First-principles data

crystal  symmetry  case  experiment  theory  remark  electron effective mass m* [m_e]
InBiSb4Se6Te3  -  sheet, +4.8% biaxial strain in its plane  -  r2SCAN+D4  -  0.19
ZrO2  Pca21  biaxially strained by +1% in the (001) plane  -  GGA-PBEsol  doubtful  2.01
Tl3AsS3  R3m  biaxially strained by +2% in the (11-20) plane  -  GGA-PBEsol  -  0.34
Na2GeS3  Cmc21  on the lattice of Ag2GeS3  -  r²SCAN  doubtful  0.48
GeSi5N8  Pm  biaxially strained by -0.75% in the (100) plane  -  GFN1-xTB (tight binding)  -  0.89
Ag2InGaO4  C2/m  -  -  r²SCAN  -  0.32
Y5InN6  C2/m  -  -  SCAN  -  0.32
In3GaSe3S  P3m1  -  -  PBE+D3(BJ)  -  0.09
SnMgSeTe  P3m1  same cell size and shape as PbMgSeTe  -  GLLB-SC  -  0.41
PbCdS2O6  Pm  biaxially strained by +0.75% in the (001) plane  -  GGA-PBEsol  -  1.11
TiO2(B)  C2/m  -1% uniaxial strain along [010]  unstrained TiO2 (anatase, I41/amd): electron mass 1 m_e (approximate)  r²SCAN  -  2.04
ZrSi7C8  P3m1  -  -  GLLB-SC  -  0.47
CdZnW2O8  P2  -  -  GGA-PBE  doubtful  1.95
1T-HfS2  -  -  -  DFT-LDA  -  0.53
CuInGeS4  I-4  +2.4% biaxial strain parallel to (001), zero out-of-plane strain  -  DFT-LDA  -  0.18
monoclinic InGaO3  C2/m  biaxially strained by -0.8% in the (001) plane  -  GGA-PBEsol  -  0.21
zinc-blende ZnS  F-43m  -1.6% uniaxial strain along [001]  unstrained ZnS (zincblende, F-43m): electron mass 0.34 m_e (average mass at zone centre)  GGA-PBEsol  -  0.17
SiGe5N8  Pm  biaxially strained by +0.8% in the (001) plane  -  RPBE  -  0.31
Ba2ZrTiO6  Fm-3m  -1.5% axial strain in the [111] direction  -  GGA-PBE  doubtful: the result may have an error that comes from the set-up or the analysis  0.62
YSc2InN4  R3m  biaxially strained by -2.4% in the (0001) plane  -  DFT-LDA  -  0.37
Pb2HfSnO6  R3m  -  -  PBEsol+U  -  0.35
WMoSe4  -  sheet, +3% biaxial strain in its plane  -  GGA-PBE  -  0.37
MgZnO2  P-3m1  [11-20] axis strained by +2.4%, remaining dimensions unchanged  -  r²SCAN  -  0.33
Mo2S3Se  P3m1  -  -  GFN1-xTB (tight binding)  doubtful: it relaxed to a cell whose proportions differ from the given one's by over 8%  0.80
BaPbHf2O6  P4/mmm  sheared by +5.4% between the [100] and [001] axes  -  GGA-PBEsol  doubtful  0.86
InGa6AlN8  Cm  +3% axial strain in the [100] direction  -  GGA-PBEsol  -  0.15
CdHgCl2Br2  P21/m  +1.6% axial strain in the [010] direction  -  vdW-DF2  -  0.34
SnSSe  -  nanosheet  -  WC+SOC  -  0.35
trigonal YOF  -  +2.4% biaxial strain parallel to (0001), zero out-of-plane strain  -  GGA-PBEsol  -  1.34
WMoO6  Cmm2  +2% axial strain in the [100] direction  -  GGA-PBE  doubtful  0.49
Ba2ZrSnO6  P4/mmm  -  -  r²SCAN  -  0.33
AlBNAs  P-6m2  -  -  DFT-LDA  -  0.15